DFT-HSE06 gives Pt on W's site in 2H-WSe2 [P63/mmc] a distance from the Pt atom to its nearest neighbour, Se (charge -2) of 2.41 Å and a displacement of the Pt atom from the lattice site (charge -2) of 0.73 Å.